First-principles data

We ran B1WC on Mg$_{2}$LaNbO$_{6}$ [R3] and found that its computed lowest direct band-gap energy E$_{dir}$ is 5.146 eV.
When InGa$_{4}$Al$_{2}$As$_{7}$ [R3m] is calculated with HSE, the computed E$_{gap}$ is 1.16 eV.
We ran MACE-MPA-0 (machine-learned potential) on Pb$_{2}$HgSeS$_{2}$ [C2/c] and found that its G$_{Hill}$ is 13.70 GPa, its VRH Young's modulus is 34.57 GPa, its isotropic Poisson ratio (VRH) is 0.262, its longitudinal wave speed c$_{L}$ in a polycrystal is 2.379 km/s, its speed of sound (shear waves, polycrystal) is 1.352 km/s and its Debye temperature from elastic wave velocities is 147.4 K.
When Ga$_{2}$AlPSb$_{2}$ [I$\bar{4}$m2] is calculated with GGA-PBEsol, the m$_{h}$* (harmonic average over directions) is 0.113 m0.
We ran r²SCAN on AgCuAl$_{2}$Te$_{4}$ [I$\bar{4}$] and found that its min. optical phonon freq. at Γ (imag. as negative) is 44.63 cm^-1, its κ$_{l}$,avg (300 K) is 3.882 W/(m·K), its κ$_{lat}$ ⊥ c at 300 K is 4.001 W/(m·K), its c-axis phonon thermal conductivity κ$_{ph}$ at T = 300 K is 3.645 W/(m·K) and its mean phonon thermal conductivity κ$_{ph}$ at 300 K, excluding phonon-isotope scattering is 3.915 W/(m·K).
When Mg2GeZn2O5 [R3m] (on the lattice of Mg2CdZn2O5) is calculated with HSEsol+SOC, the computed lowest direct band-gap energy E$_{dir}$ is 1.709 eV.
When AuCuF$_{6}$ [R$\bar{3}$] (+1.5% shear strain between [0001] and [11-20]) is calculated with GGA-PBEsol, the min. optical phonon freq. at Γ (imag. as negative) is 66.54 cm^-1.
As measured, unstrained CuBiS2 (Pnma) has a band gap of 1.65 eV (approximate value). We ran sX-LDA on CuBiS$_{2}$ [Pnma] (-0.8% uniaxial strain along [001]) and found that its computed lowest direct band-gap energy E$_{dir}$ is 1.415 eV.